tetragonal TaZn₃ in I4/mmm by DFT (r2SCAN) → B0 138 GPa
YPtP in P-6m2 by vdW-DF2 → B0 105 GPa
triclinic CRuZr₆ in P1̄ by MACE-MPA-0 (machine-learned potential) → B0 116 GPa
rhombohedral GeLu₂Se in R3̄m, in the Lu₂SiSe lattice by hybrid DFT (HSE06) → B0 74 GPa
hexagonal Ag₂Ba in P6/mmm by PET-OMAD-S (machine-learned potential) → B0 34 GPa
Fe3PtPd2Ni2 in Amm2 by EAM (force field) → B0 154 GPa
tetragonal Al₄Ir₅W in P4/mmm by DFT (PBEsol) → B0 266 GPa
orthorhombic ordered Mg₀.₂₅Cd₀.₅Zn₀.₂₅Te in Pmm2 by DFT (PBEsol) → B0 42 GPa
tetragonal Ag₂V₃ in I4/mmm, in the Ti₃Ag₂ lattice by hybrid DFT (HSE06) → B0 50 GPa
hexagonal AgGdO₂ in P6₃/mmc by SevenNet-l3i5 (machine-learned potential) → B0 103 GPa
orthorhombic BaBiCuSe₃ in Cmcm by MACE-MPA-0 (machine-learned potential) → B0 39 GPa
tetragonal NbPt₃ in I4/mmm by MACE-MPA-0 (machine-learned potential) → B0 274 GPa